{"formula": "NiCoRu2Si8", "sg": "R3m", "xc": "DFT (PBEsol)", "volume [Å3/atom]": 13.7}